hexagonal Ac2PtSi3 (P6/mmm) was studied in r2SCAN meta-GGA, where its E_form equals -1.0 eV per atom.
Within r2SCAN+U, triclinic CoVO3 (P-1) is found to have an E_form of -2.0 eV per atom.
alpha-Cr2O3 was studied in r2SCAN+rVV10, where its E_form equals -2.5 eV per atom. In experiments on Cr2O3 (R-3c), the formation enthalpy is -1139.7 kJ/mol (298 K).
RbBaFe2O3N (P-1) was studied in r2SCAN meta-GGA, where its E_form equals -1.6 eV per atom.
Within r2SCAN meta-GGA, CsRb4AuSn4 (I-4) is found to have an E_form of -0.3 eV per atom.
Within r2SCAN meta-GGA, monoclinic SmCl2F (C2/c) is found to have an E_form of -3.3 eV per atom.
Within r2SCAN+U+rVV10, monoclinic Li3TiCl6 (C2/m) is found to have an E_form of -2.0 eV per atom.
orthorhombic Tl3BrF2 (Cmcm) was studied in HSEsol, where its E_form equals -1.4 eV per atom.
Within r2SCAN meta-GGA, tetragonal Ra2FeMoO6 (I4/mmm) is found to have an E_form of -2.5 eV per atom.
tetragonal Rb2PoF6 (I4/m) was studied in PBE0, where its E_form equals -2.6 eV per atom.
Within r2SCAN meta-GGA, Ca2BeAs2 (Cmce) is found to have an E_form of -1.0 eV per atom.
rhombohedral Ni2Si3B (R3m) was studied in r2SCAN meta-GGA, where its E_form equals -0.1 eV per atom.
Within r2SCAN meta-GGA, GdScGe (Pnma) is found to have an E_form of -0.9 eV per atom.
Within DFT (PBE), thiogallate-type CdAl2S4 is found to have an E_form of -1.0 eV per atom.
Within r2SCAN+rVV10, monoclinic TlInO2Cl2 (P2/c) is found to have an E_form of -1.3 eV per atom.
Within r2SCAN meta-GGA, trigonal EuZr(BO3)2 (P-31c) is found to have an E_form of -3.1 eV per atom.